unsupported 5-cation-layer Hf0.5Zr0.5O2 (111) slab cleaved from the monoclinic P21/c phase, hafnium and zirconium occupying alternate planes, 3 HCl added to each face of the 49 Å² cell / r2SCAN+rVV10 (remark: not checked against measurements; sensitive to the arrangement of H; the k-mesh can miss a band edge) / electron affinity from the bulk CBM, averaged over both surfaces: 4.79 eV
isolated slab with 8 metal-atom layers built from bulk ferroelectric Pca21 HfO2 in the (101) orientation, polar axis: c, biaxial strain: -1.5%, adsorbates: none / r2SCAN+rVV10 (remark: not checked against measurements; it may have no barrier to the lower form; only metastable; the k-mesh can miss a band edge) / EA (bulk band edge, positive polar face): 0.44 eV / electron affinity E_vac − EC (bulk EC, surface with negative bound polarization charge): 3.30 eV